DFT-r2SCAN gives Sr4Pt3Ga (Pmm2, orthorhombic) an imaginary dielectric function ε2 (interband only) at 3 eV of 7.5 and an imaginary dielectric function ε2 (interband only) at 5 eV of 4.1.
DFT-r2SCAN gives MgNi2Ga (Fm-3m) an imaginary dielectric function ε2 (interband only) at 3 eV of 8.3 and an imaginary dielectric function ε2 (interband only) at 5 eV of 6.8.
DFT-r2SCAN predicts that Nb3Mo2Ru (Cmmm, orthorhombic) has an imaginary dielectric function ε2 (interband only) at 0.5 eV of 69, an imaginary dielectric function ε2 (interband only) at 0.75 eV of 39, an imaginary dielectric function ε2 (interband only) at 1 eV of 35, an imaginary dielectric function ε2 (interband only) at 1.25 eV of 43, an imaginary dielectric function ε2 (interband only) at 1.5 eV of 54 and an imaginary dielectric function ε2 (interband only) at 2 eV of 33.
DFT-r2SCAN gives CaYCuZn (F-43m, cubic) an imaginary dielectric function ε2 (interband only) at 0.5 eV of 85, an imaginary dielectric function ε2 (interband only) at 0.75 eV of 36, an imaginary dielectric function ε2 (interband only) at 1 eV of 13, an imaginary dielectric function ε2 (interband only) at 1.25 eV of 7.7, an imaginary dielectric function ε2 (interband only) at 1.5 eV of 6.4 and an imaginary dielectric function ε2 (interband only) at 2 eV of 5.0.
DFT-r2SCAN gives L21 HoAu2In an imaginary dielectric function ε2 (interband only) at 0.5 eV of 17, an imaginary dielectric function ε2 (interband only) at 0.75 eV of 48, an imaginary dielectric function ε2 (interband only) at 1 eV of 46, an imaginary dielectric function ε2 (interband only) at 1.25 eV of 38, an imaginary dielectric function ε2 (interband only) at 1.5 eV of 34 and an imaginary dielectric function ε2 (interband only) at 2 eV of 10.
DFT-r2SCAN gives L11 NiCu (R-3m) an imaginary dielectric function ε2 (interband only) at 3 eV of 10 and an imaginary dielectric function ε2 (interband only) at 5 eV of 4.8.
DFT-r2SCAN gives Nb12Au3Al (Pmmm, orthorhombic) an imaginary dielectric function ε2 (interband only) at 3 eV of 19 and an imaginary dielectric function ε2 (interband only) at 5 eV of 9.2.
DFT-r2SCAN gives Sr2RhPdAl4 (Amm2, orthorhombic) an imaginary dielectric function ε2 (interband only) at 3 eV of 7.5 and an imaginary dielectric function ε2 (interband only) at 5 eV of 4.8.
DFT-r2SCAN predicts that Zr4BiAsP2 (P-6m2, hexagonal) has an imaginary dielectric function ε2 (interband only) at 3 eV of 15 and an imaginary dielectric function ε2 (interband only) at 5 eV of 9.0.
DFT-r2SCAN predicts that Y2Pd6B (Fm-3m, cubic) has an imaginary dielectric function ε2 (interband only) at 0.5 eV of 74, an imaginary dielectric function ε2 (interband only) at 0.75 eV of 53, an imaginary dielectric function ε2 (interband only) at 1 eV of 28, an imaginary dielectric function ε2 (interband only) at 1.25 eV of 19, an imaginary dielectric function ε2 (interband only) at 1.5 eV of 18 and an imaginary dielectric function ε2 (interband only) at 2 eV of 19.
r²SCAN+rVV10 predicts that AuSn2Bi (Cmcm) has an imaginary dielectric function ε2 (interband only) at 0.5 eV of 95, an imaginary dielectric function ε2 (interband only) at 0.75 eV of 69, an imaginary dielectric function ε2 (interband only) at 1 eV of 51, an imaginary dielectric function ε2 (interband only) at 1.25 eV of 46, an imaginary dielectric function ε2 (interband only) at 1.5 eV of 38 and an imaginary dielectric function ε2 (interband only) at 2 eV of 27.
DFT-r2SCAN predicts that NiPtCu (I4mm, tetragonal) has an imaginary dielectric function ε2 (interband only) at 0.5 eV of 80, an imaginary dielectric function ε2 (interband only) at 0.75 eV of 53, an imaginary dielectric function ε2 (interband only) at 1 eV of 46, an imaginary dielectric function ε2 (interband only) at 1.25 eV of 35, an imaginary dielectric function ε2 (interband only) at 1.5 eV of 27 and an imaginary dielectric function ε2 (interband only) at 2 eV of 22.
DFT-r2SCAN gives FeCoRh2 (I-4m2) an imaginary dielectric function ε2 (interband only) at 0.5 eV of 90, an imaginary dielectric function ε2 (interband only) at 0.75 eV of 67, an imaginary dielectric function ε2 (interband only) at 1 eV of 53, an imaginary dielectric function ε2 (interband only) at 1.25 eV of 47, an imaginary dielectric function ε2 (interband only) at 1.5 eV of 42 and an imaginary dielectric function ε2 (interband only) at 2 eV of 36.
DFT-r2SCAN gives CoNi (C2/m, monoclinic) an imaginary dielectric function ε2 (interband only) at 3 eV of 14 and an imaginary dielectric function ε2 (interband only) at 5 eV of 4.0.
r²SCAN+rVV10 gives Cs3Tl2I2Br5 (I4/mmm) an imaginary dielectric function ε2 (interband only) at 0.5 eV of 7.3, an imaginary dielectric function ε2 (interband only) at 0.75 eV of 2.1, an imaginary dielectric function ε2 (interband only) at 1 eV of 0.00, an imaginary dielectric function ε2 (interband only) at 1.25 eV of 0.00, an imaginary dielectric function ε2 (interband only) at 1.5 eV of 0.08 and an imaginary dielectric function ε2 (interband only) at 2 eV of 1.6.
DFT-r2SCAN gives CaMg4Sn3 (P4/mmm) an imaginary dielectric function ε2 (interband only) at 3 eV of 28 and an imaginary dielectric function ε2 (interband only) at 5 eV of 4.7.
DFT-r2SCAN predicts that Sr2Au3InGa4 (P-4m2, tetragonal) has an imaginary dielectric function ε2 (interband only) at 3 eV of 8.4 and an imaginary dielectric function ε2 (interband only) at 5 eV of 5.6.
DFT-r2SCAN gives Ca2NiPd3Sb4 (P-4m2, tetragonal) an imaginary dielectric function ε2 (interband only) at 3 eV of 8.1 and an imaginary dielectric function ε2 (interband only) at 5 eV of 8.1.
DFT-r2SCAN gives La2AgAu2 (P4/mbm, tetragonal) an imaginary dielectric function ε2 (interband only) at 0.5 eV of 91, an imaginary dielectric function ε2 (interband only) at 0.75 eV of 48, an imaginary dielectric function ε2 (interband only) at 1 eV of 26, an imaginary dielectric function ε2 (interband only) at 1.25 eV of 23, an imaginary dielectric function ε2 (interband only) at 1.5 eV of 14 and an imaginary dielectric function ε2 (interband only) at 2 eV of 9.0.
DFT-r2SCAN predicts that LaPd2Bi (Pmmn) has an imaginary dielectric function ε2 (interband only) at 3 eV of 11 and an imaginary dielectric function ε2 (interband only) at 5 eV of 10.
DFT-r2SCAN predicts that Ca2AgIn (Fm-3m, cubic) has an imaginary dielectric function ε2 (interband only) at 3 eV of 7.6 and an imaginary dielectric function ε2 (interband only) at 5 eV of 4.2.
DFT-r2SCAN gives Mg2Ir3Sn (P-3m1) an imaginary dielectric function ε2 (interband only) at 0.5 eV of 40, an imaginary dielectric function ε2 (interband only) at 0.75 eV of 16, an imaginary dielectric function ε2 (interband only) at 1 eV of 11, an imaginary dielectric function ε2 (interband only) at 1.25 eV of 14, an imaginary dielectric function ε2 (interband only) at 1.5 eV of 17 and an imaginary dielectric function ε2 (interband only) at 2 eV of 17.
DFT-r2SCAN gives Sr2In (Pnma, orthorhombic) an imaginary dielectric function ε2 (interband only) at 3 eV of 5.3 and an imaginary dielectric function ε2 (interband only) at 5 eV of 3.4.
DFT-r2SCAN predicts that Sr2YMg9 (R-3m, rhombohedral) has an imaginary dielectric function ε2 (interband only) at 0.5 eV of 81, an imaginary dielectric function ε2 (interband only) at 0.75 eV of 63, an imaginary dielectric function ε2 (interband only) at 1 eV of 40, an imaginary dielectric function ε2 (interband only) at 1.25 eV of 19, an imaginary dielectric function ε2 (interband only) at 1.5 eV of 12 and an imaginary dielectric function ε2 (interband only) at 2 eV of 14.
DFT-r2SCAN predicts that YSc2PtAu2In3 (Amm2) has an imaginary dielectric function ε2 (interband only) at 0.5 eV of 16, an imaginary dielectric function ε2 (interband only) at 0.75 eV of 20, an imaginary dielectric function ε2 (interband only) at 1 eV of 32, an imaginary dielectric function ε2 (interband only) at 1.25 eV of 24, an imaginary dielectric function ε2 (interband only) at 1.5 eV of 26 and an imaginary dielectric function ε2 (interband only) at 2 eV of 22.
r²SCAN+rVV10 predicts that MgInBi (F-43m, cubic) has an imaginary dielectric function ε2 (interband only) at 0.5 eV of 98, an imaginary dielectric function ε2 (interband only) at 0.75 eV of 268, an imaginary dielectric function ε2 (interband only) at 1 eV of 128, an imaginary dielectric function ε2 (interband only) at 1.25 eV of 46, an imaginary dielectric function ε2 (interband only) at 1.5 eV of 35 and an imaginary dielectric function ε2 (interband only) at 2 eV of 17.
DFT-r2SCAN gives Mg4Rh2Bi5 (P2/m) an imaginary dielectric function ε2 (interband only) at 0.5 eV of 62, an imaginary dielectric function ε2 (interband only) at 0.75 eV of 48, an imaginary dielectric function ε2 (interband only) at 1 eV of 35, an imaginary dielectric function ε2 (interband only) at 1.25 eV of 28, an imaginary dielectric function ε2 (interband only) at 1.5 eV of 26 and an imaginary dielectric function ε2 (interband only) at 2 eV of 16.
DFT-r2SCAN gives Nb2Co3Rh3 (Pmmm, orthorhombic) an imaginary dielectric function ε2 (interband only) at 0.5 eV of 36, an imaginary dielectric function ε2 (interband only) at 0.75 eV of 25, an imaginary dielectric function ε2 (interband only) at 1 eV of 21, an imaginary dielectric function ε2 (interband only) at 1.25 eV of 30, an imaginary dielectric function ε2 (interband only) at 1.5 eV of 40 and an imaginary dielectric function ε2 (interband only) at 2 eV of 49.
DFT-r2SCAN predicts that BiPd2O4 (P-1, triclinic) has an imaginary dielectric function ε2 (interband only) at 0.5 eV of 2.1, an imaginary dielectric function ε2 (interband only) at 0.75 eV of 2.1, an imaginary dielectric function ε2 (interband only) at 1 eV of 2.6, an imaginary dielectric function ε2 (interband only) at 1.25 eV of 3.8, an imaginary dielectric function ε2 (interband only) at 1.5 eV of 4.5 and an imaginary dielectric function ε2 (interband only) at 2 eV of 7.3.
r²SCAN+rVV10 predicts that Pt2TeSe (R3m, rhombohedral) has an imaginary dielectric function ε2 (interband only) at 3 eV of 8.4 and an imaginary dielectric function ε2 (interband only) at 5 eV of 6.5.
DFT-r2SCAN gives Zr2FeIr (Fm-3m, cubic) an imaginary dielectric function ε2 (interband only) at 3 eV of 16 and an imaginary dielectric function ε2 (interband only) at 5 eV of 15.
DFT-r2SCAN gives half-Heusler TiIrSn an imaginary dielectric function ε2 (interband only) at 0.5 eV of 22, an imaginary dielectric function ε2 (interband only) at 0.75 eV of 16, an imaginary dielectric function ε2 (interband only) at 1 eV of 7.2, an imaginary dielectric function ε2 (interband only) at 1.25 eV of 3.6, an imaginary dielectric function ε2 (interband only) at 1.5 eV of 2.9 and an imaginary dielectric function ε2 (interband only) at 2 eV of 31.